First-principles data

When SnSbF₅ (Pbcm) is calculated with r2SCAN+rVV10, the hole effective mass along c is 3.1 mₑ, the hole effective mass along the b axis is 3.3 mₑ and the hole effective mass along the a axis is 5.7 mₑ.
We ran r2SCAN+rVV10 on C₇H₄N₃OTl (P2₁/c) and found that its hole effective mass at 28° from the a* axis is 3.2 mₑ, its hole effective mass along a direction 17° from [101̄] is 5.4 mₑ and its hole effective mass along the b axis is 7.8 mₑ.
When RbKZrBr6 (P-31c) is calculated with r2SCAN+rVV10, the effective mass of holes in the a–b plane is 9.0 mₑ and the hole effective mass along c is 1.9 mₑ.
We ran r2SCAN+rVV10 on Sr8AuAs5 (I-4) and found that its effective mass of holes in the a–b plane is 1.3 mₑ and its hole effective mass along c is 1.9 mₑ.
When Cu₂S (R3̄m) is calculated with r2SCAN, the effective mass of holes in the a–b plane is 1.2 mₑ and the hole effective mass along c is 0.49 mₑ. When Cu2S (P21/c) is measured, the hole mass is 1.7 m_e (approximate, p-type bulk). When Cu2S (α, orthorhombic) is measured, the hole mass is 1.8 m_e.
When MgV4O10 (Pmm2) is calculated with r2SCAN+U, the hole effective mass along the a axis is 3.4 mₑ and the hole effective mass along the b axis is 47 mₑ.
When NaAlP (C2/m) is calculated with r2SCAN, the hole effective mass along a direction 9° from [101̄] is 0.43 mₑ, the hole effective mass along the b axis is 1.2 mₑ and the hole effective mass along a direction 9° from [101] is 1.4 mₑ.
We ran r2SCAN on Li₂ZnGeO₄ (Pc) and found that its hole effective mass m_h* at 13° from the (001) normal is 2.5 mₑ, its hole effective mass at 13° from the a axis is 4.4 mₑ and its hole effective mass along the b axis is 9.9 mₑ.
When CsC₃N₃Se₃ (C2/c) is calculated with r2SCAN+rVV10, the hole effective mass at 10° from the a axis is 1.2 mₑ and the hole effective mass m_h* at 10° from the (001) normal is 5.0 mₑ.
We ran r2SCAN+U on SrFeRhO6 (P312) and found that its effective mass of holes in the a–b plane is 9.6 mₑ and its hole effective mass along c is 29 mₑ.
We ran r2SCAN+rVV10 on C₁₃H₆F₅NO₂ (P1̄) and found that its hole effective mass along a direction 9° from [110] is 7.5 mₑ, its hole effective mass along a direction 23° from [101] is 21 mₑ and its hole effective mass along a direction 24° from [101̄] is 37 mₑ.
We ran r2SCAN on Mg₂ZnO₃ (P3̄m1) and found that its effective mass of holes in the a–b plane is 2.1 mₑ and its hole effective mass along c is 6.0 mₑ.
We ran r2SCAN+rVV10 on C₁₂H₁₃NO₆ (P1̄) and found that its hole effective mass at 2° from the c axis is 5.4 mₑ, its hole effective mass along a direction 7° from [11̄0] is 14 mₑ and its hole effective mass along a direction 24° from [110] is 29 mₑ.
We ran r2SCAN on Ga₇BN₈ (Cm) and found that its hole effective mass along the b axis is 1.5 mₑ, its hole effective mass m_h* at 3° from the (001) normal is 1.6 mₑ and its hole effective mass at 3° from the a axis is 2.2 mₑ.
When silver jarosite (AgFe₃(SO₄)₂(OH)₆) is calculated with r2SCAN+U, the effective mass of holes in the a–b plane is 28 mₑ and the hole effective mass along c is 9.7 mₑ.
When Sr₃WO₆ (Cc) is calculated with r2SCAN, the hole effective mass at 35° from the c axis is 30 mₑ.